Formula	Case	Method	Remark	Result
gaseous AlH2I	name: dihydridoiodoaluminium	ωB97M-V//ωB97X-D3(BJ)	not checked against measurements	vertical electron affinity 0.24 eV; adiabatic electron affinity 0.78 eV; anion vertical detachment energy 1.62 eV
gaseous VI	name: vanadium monoiodide	r²SCAN-D4//ωB97X-D3(BJ)	not checked against measurements; probably a little low, as the bonds to iodine come out too short	vertical electron affinity 0.92 eV
gaseous CFClBrI	name: bromochlorofluoroiodomethane	r²SCAN-D4//ωB97X-D3(BJ)	not checked against measurements	vertical electron affinity 0.84 eV; adiabatic electron affinity 1.93 eV; anion vertical detachment energy 2.75 eV
gaseous TaCl3	name: tantalum trichloride	CCSD(T)//ωB97X-D3(BJ)	not checked against measurements; a ground state's spin is unsure; spin-contaminated	vertical electron affinity 1.14 eV
gaseous TaCl(NMe2)	name: chloro(dimethylamido)tantalum	B2GP-PLYP-D3(BJ)//ωB97X-D3(BJ)	not checked against measurements; a ground state's spin is unsure; spin-contaminated	vertical electron affinity 0.56 eV
gaseous TiOI	name: iodooxotitanium	PBE0-D3(BJ)//ωB97X-D3(BJ)	not checked against measurements; not a one-electron transition, so may not be a spectrum's first strong band; probably a little low, as the bonds to iodine come out too short	vertical electron affinity 1.51 eV
gaseous PtBr(CO)	name: bromo(carbonyl)platinum	r²SCAN-D4//ωB97X-D3(BJ)	not checked against measurements; includes a large, rough spin-orbit shift	vertical electron affinity 3.48 eV; adiabatic electron affinity 3.70 eV
gaseous GeClI3	name: chlorotriiodogermane	CCSD(T)//ωB97X-D3(BJ)	not checked against measurements; probably a little low, as the bonds to iodine come out too short	vertical electron affinity 1.50 eV; anion vertical detachment energy 2.95 eV
gaseous GaMeI	name: iodo(methyl)gallium	r²SCAN-D4//ωB97X-D3(BJ)	not checked against measurements; probably a little low, as the bonds to iodine come out too short	vertical electron affinity 1.35 eV; anion vertical detachment energy 2.30 eV
gaseous CuCl(OH2)	name: aquachlorocopper	B2GP-PLYP-D3(BJ)//ωB97X-D3(BJ)	not checked against measurements	vertical electron affinity 0.45 eV; adiabatic electron affinity (the anion is in loosely held pieces) 0.51 eV; anion vertical detachment energy (the anion is in loosely held pieces) 1.88 eV
gaseous SiFBr	name: bromofluorosilylene	PBE0-D3(BJ)//ωB97X-D3(BJ)	not checked against measurements	vertical electron affinity 0.83 eV; adiabatic electron affinity 1.06 eV; anion vertical detachment energy 1.28 eV
gaseous WCl5(PMe3)	name: pentachloro(trimethylphosphine)tungsten	ωB97M-V//ωB97X-D3(BJ)	not checked against measurements	vertical electron affinity 3.00 eV; adiabatic electron affinity 3.32 eV
gaseous IrI2	name: iridium diiodide	ωB97M-V//ωB97X-D3(BJ)	not checked against measurements; probably a little low, as the bonds to iodine come out too short	vertical electron affinity 3.24 eV; anion vertical detachment energy 3.41 eV
gaseous FeI(CO)4	name: tetracarbonyliodoiron	B2GP-PLYP-D3(BJ)//ωB97X-D3(BJ)	not checked against measurements; the double hybrid and the other functionals disagree; probably a little low, as the bonds to iodine come out too short	vertical electron affinity 3.49 eV; anion vertical detachment energy 4.59 eV
gaseous Fe(CO)3(CNMe)	name: tricarbonyl(methyl isocyanide)iron	ωB97M-V//ωB97X-D3(BJ)	not checked against measurements; a ground state's spin is unsure; spin-contaminated	vertical electron affinity 0.62 eV
gaseous VI4	name: vanadium tetraiodide	B2GP-PLYP-D3(BJ)//ωB97X-D3(BJ)	not checked against measurements; probably a little low, as the bonds to iodine come out too short	vertical electron affinity 2.98 eV
gaseous CoOF	name: fluorooxocobalt	PBE0-D3(BJ)//ωB97X-D3(BJ)	not checked against measurements	vertical electron affinity 2.50 eV; adiabatic electron affinity 2.52 eV; anion vertical detachment energy 2.62 eV
gaseous HfCl2I	name: dichloroiodohafnium	PBE0-D3(BJ)//ωB97X-D3(BJ)	not checked against measurements; probably a little low, as the bonds to iodine come out too short	vertical electron affinity 1.19 eV; anion vertical detachment energy 1.32 eV
gaseous CoBr	name: cobalt monobromide	r²SCAN-D4//ωB97X-D3(BJ)	not checked against measurements	vertical electron affinity 1.55 eV
gaseous SnHI3	name: hydridotriiodotin	PBE0-D3(BJ)//ωB97X-D3(BJ)	not checked against measurements; probably a little low, as the bonds to iodine come out too short	vertical electron affinity 1.19 eV; anion vertical detachment energy 2.92 eV
gaseous TaI5	name: tantalum pentaiodide	ωB97M-V//ωB97X-D3(BJ)	not checked against measurements; probably a little low, as the bonds to iodine come out too short	vertical electron affinity 3.08 eV
gaseous SbH2I	name: dihydridoiodoantimony	B2GP-PLYP-D3(BJ)//ωB97X-D3(BJ)	not checked against measurements; probably a little low, as the bonds to iodine come out too short	vertical electron affinity 0.28 eV; anion vertical detachment energy 1.92 eV
gaseous CuHCl	name: chlorohydridocopper	B2GP-PLYP-D3(BJ)//ωB97X-D3(BJ)	not checked against measurements; the double hybrid and the other functionals disagree	vertical electron affinity 4.06 eV; adiabatic electron affinity 4.05 eV; anion vertical detachment energy 4.12 eV
gaseous Ir(CO)	name: carbonyliridium	CCSD(T)//ωB97X-D3(BJ)	not checked against measurements; includes a large, rough spin-orbit shift	vertical electron affinity 1.31 eV; adiabatic electron affinity 1.44 eV; anion vertical detachment energy 1.48 eV
gaseous NiF(dmap)	name: (1-dimethylamino-2-propoxo)fluoronickel	PBE0-D3(BJ)//ωB97X-D3(BJ)	not checked against measurements; the double hybrid and the other functionals disagree	vertical electron affinity 0.40 eV
gaseous PbI4	name: lead tetraiodide	CCSD(T)//ωB97X-D3(BJ)	not checked against measurements; probably a little low, as the bonds to iodine come out too short	vertical electron affinity 2.68 eV; anion vertical detachment energy 3.59 eV
gaseous TaF2Cl2	name: dichlorodifluorotantalum	B2GP-PLYP-D3(BJ)//ωB97X-D3(BJ)	not checked against measurements; spin-contaminated	vertical electron affinity 0.90 eV
gaseous PhNO2	name: nitrobenzene	CCSD(T)//ωB97X-D3(BJ)	not checked against measurements	vertical electron affinity 0.45 eV; anion vertical detachment energy 1.14 eV
gaseous GeOI2	name: diiodooxogermanium	CCSD(T)//ωB97X-D3(BJ)	not checked against measurements; probably a little low, as the bonds to iodine come out too short	vertical electron affinity 1.41 eV; anion vertical detachment energy 3.32 eV
gaseous InO	name: indium monoxide	ωB97M-V//ωB97X-D3(BJ)	not checked against measurements; unsure, as CCSD(T) disagrees	vertical electron affinity 1.82 eV
gaseous AsI3	name: arsenic triiodide	PBE0-D3(BJ)//ωB97X-D3(BJ)	not checked against measurements; probably a little low, as the bonds to iodine come out too short	vertical electron affinity 1.33 eV; anion vertical detachment energy 3.27 eV
gaseous GaClI2	name: chlorodiiodogallium	r²SCAN-D4//ωB97X-D3(BJ)	not checked against measurements; probably a little low, as the bonds to iodine come out too short	vertical electron affinity 0.90 eV; anion vertical detachment energy 3.09 eV